DFT results

Formula & Case & Functional & Remark & Result \\
\hline
a C dangling bond (backed by three Si) near the interface of SiO2 on 4H-SiC(11-20) & 0.8 Å into the 4H-SiC from interface 1, total charge 0, reaction: C• + H2 → C-H + H & RPBE & one path at one site in one model; the same calculation in HSE06 missed its lab check & initial-state energy relative to the isolated neutral dangling bond and gas-phase H2 0.57 eV; apparent reaction barrier measured from the isolated neutral dangling bond and gaseous H2 0.89 eV; energy of the final state with respect to the neutral dangling bond plus free H2 0.54 eV; E(separated products) − E(separated reactants) 0.34 eV \\
model 2 of the SiO2/Si(001) interface & Si dangling bond (backed by three Si, a centre of the Pb family) near the interface, 1.2 Å into the Si from interface 2, total charge 0, reaction: Si• + H2 → Si-H + H & RPBE & one path at one site in one model; the released atom ends up bonded, not free; the same calculation in HSE06 missed its lab check & initial-state energy relative to the isolated neutral dangling bond and gas-phase H2 0.62 eV; apparent reaction barrier measured from the isolated neutral dangling bond and gaseous H2 0.95 eV; energy of the final state with respect to the neutral dangling bond plus free H2 0.51 eV; E(separated products) − E(separated reactants) 1.36 eV \\
Ge dangling bond back-bonded to three Ge atoms near the nitrided GeO2/Ge(001) interface & 0.9 Å into the Ge from interface 1, total charge 0, reaction: Ge• + H2 → Ge-H + H & r2SCAN & one path at one site in one model; the released atom ends up bonded, not free; an end point may not be fully relaxed; not checked against measurements & initial-state energy relative to the isolated neutral dangling bond and gas-phase H2 0.26 eV; E(separated products) − E(separated reactants) 1.63 eV \\
threefold-coordinated Ga atom with one dangling bond and three N neighbours, near the interface between SiO2 and GaN(1-100) & 0.7 Å into the GaN from interface 2, total charge 0, reaction: Ga• + H2 → Ga-H + H & HISS & one path at one site in one model; not checked against measurements & initial-state energy relative to the isolated neutral dangling bond and gas-phase H2 0.10 eV; energy of the final state with respect to the neutral dangling bond plus free H2 1.18 eV; E(separated products) − E(separated reactants) 1.10 eV \\